Simulation summary

The (11-20) surface of UCu2P2 [P-3m1] (3.8 Å film) was studied in r2SCAN meta-GGA, where its N(E) within ~0.2 eV of E_F equals 0.346 states/eV per atom, its spin polarisation of the electronic states near the Fermi level equals 58.43 % and its highest spin moment of any atom equals 2.221 μ_B. Within HSE06 hybrid DFT, the (10-10) face of Sc6RuGa2 [P-62m] (13.2 Å film) is found to have a N(E) within ~0.2 eV of E_F of 0.776 states/eV per atom. Within r2SCAN+D3(BJ), a nanosheet of CdSnSeTe [R3m] (2 layers) is found to have a N(E) within ~0.2 eV of E_F of 0.136 states/eV per atom. Within HSE06 hybrid DFT, the (100) surface of SrAuBi2 [P4/nmm] (9.5 Å film) is found to have a N(E) within ~0.2 eV of E_F of 0.353 states/eV per atom. Au2Cu [I4/mmm] was studied in HSE06 hybrid DFT, where its N(E) within ~0.2 eV of E_F equals 0.252 states/eV per atom and its average band velocity magnitude at E_F equals 12.55 10⁵ m/s. A (100) film of Mn2Hg5 (about 10 Å thick) was studied in HSE06 hybrid DFT, where its N(E) within ~0.2 eV of E_F equals 0.310 states/eV per atom, its spin polarisation of the electronic states near the Fermi level equals -7.77 % and its highest spin moment of any atom equals 4.438 μ_B. The (100) face of Nb2Ti3C5 [C2/m] (13.3 Å film) was studied in r2SCAN+SOC, where its N(E) within ~0.2 eV of E_F equals 0.299 states/eV per atom. The (001) face of CoPtSi2 [P2_1] (4.7 Å film) was studied in DFT (PBEsol), where its N(E) within ~0.2 eV of E_F equals 0.517 states/eV per atom. The (11-20) face of 4H-metallic silver (7.2 Å film) was studied in DFT-LDA (remark: doubtful), where its N(E) within ~0.2 eV of E_F equals 0.205 states/eV per atom. The (010) surface of WAlO4 [Cmmm] (13.3 Å film) was studied in optB86b-vdW, where its N(E) within ~0.2 eV of E_F equals 0.359 states/eV per atom. The (10-11) face of RhPt [R-3m] (4.7 Å film) was studied in DFT (PBEsol), where its N(E) within ~0.2 eV of E_F equals 1.845 states/eV per atom. The (100) face of TaRu2Ge [I4/mmm] (8.3 Å film) was studied in r2SCAN+SOC, where its N(E) within ~0.2 eV of E_F equals 0.793 states/eV per atom. Within r2SCAN+SOC, the (101) surface of CaIr2Zn4 [I4/mmm] (4.1 Å film) is found to have a N(E) within ~0.2 eV of E_F of 0.486 states/eV per atom. Within HSEsol, a thin film exposing the (100) face of Fe2Co3Ni2 (about 8 Å thick (on the ordered crystal's own axes), with Cu for the outermost Fe) is found to have a N(E) within ~0.2 eV of E_F of 0.389 states/eV per atom, a spin polarisation of the electronic states near the Fermi level of -38.17 % and a highest spin moment of any atom of 3.171 μ_B. The (10-10) face of Ti2Cu3Si [P6_3/mmc] (4.2 Å film) was studied in HSEsol, where its N(E) within ~0.2 eV of E_F equals 0.380 states/eV per atom and its spin polarisation of the electronic states near the Fermi level equals 3.68 %. A thin film exposing the (101) face of PdAuAl4 (about 14 Å thick ({111} on the underlying cubic axes), with Sn for the outermost Al) was studied in optPBE-vdW, where its N(E) within ~0.2 eV of E_F equals 0.456 states/eV per atom.